Hf5ZrRuS in P1, #1
functional: PBEsol
mean density of states in a window of roughly ±0.4 eV centred on E_F: 0.674 states/eV per atom
energy relative to the composition-weighted average of Zr6RuS and Hf6RuS in their P-1 forms: 5.907 meV per atom

(010) PtNi4CuAl4 surface in Amm2, #38, 5.7-Å-thick slab
functional: PET-OMat-S (machine-learned potential)
surface energy γ: 1.73 J m-2

Ba5RhAu2 in Pbam, #55, V_Au (q = 0), 32-atom supercell
functional: PBEsol
mean density of states in a window of roughly ±0.4 eV centred on E_F: 0.692 states/eV per atom

Mg4Sn3GeN8 in P1, #1
functional: HSE06
density ρ: 4.992 g/cm3
mean nearest-neighbour (NN) spacing: 1.999 Å
lattice parameter along the a axis: 5.379 Å
unit-cell edge length b: 5.799 Å
lattice parameter c: 6.804 Å
average distance between Ge and its 4 nearest neighbours: 1.876 Å

Ca2AgAl7 in P4mm, #99, V_Ag (q = 0), 40 atoms per supercell, pure elements as reference
functional: LDA
remark: doubtful: it includes the strain energy of another functional's geometry
defect formation enthalpy ΔH_f: 1.60 eV

Al5N3As2 in C2, #5
functional: PBEsol
theoretical band gap E_g: 0.81 eV

Cs2HgSnTe4 in I-42m
functional: r2SCAN+D3(BJ)
cell volume per atom: 39.2 Å^3/atom

(110) Hf2ZrCoCu2Al3 surface in Amm2, #38, 5.6-Å-thick slab
functional: r2SCAN
mean nearest-neighbour (NN) spacing: 2.524 Å
slab thickness between the outermost nuclei: 4.905 Å
closest atom–atom distance: 2.397 Å

(110) Sc4Ni5Zn surface in P4/mmm, #123, 6.6-Å-thick slab
functional: HSEsol
theoretical band gap E_g: 0.00 eV

Rb2TiBr4I2 in C2/m, #12
functional: r2SCAN
remark: doubtful
average electron effective mass: 2.05 m₀

BaYSb in I4/mmm, #139
functional: PBEsol
cell volume per atom: 34.4 Å^3/atom

Sr4RuFe3O12 in P4/mmm, #123, V_Fe (q = 0) (site 1 of 3), 40-atom supercell
functional: PBEsol
largest atomic spin magnetic moment: 2.451 μB

(100) TiMo8 surface in C2/m, #12, 18.0-Å-thick slab
functional: SG4
WF: 3.91 eV

BaTiNiAs2 in I-4m2, #119
functional: r2SCAN
formation energy from the elements: -1.05 eV per atom

YZrN2 in P4/mmm, #123, Zr_Y (q = 0), 32 atoms per supercell, pure elements as reference
functional: HSE06
remark: doubtful: it includes the strain energy of another functional's geometry
defect formation enthalpy ΔH_f: -0.17 eV

FeF2, thin (001)-oriented layer, thickness ~10 Å, Cl replacing the outermost F atoms
functional: LDA
ionization potential (IP): 5.80 eV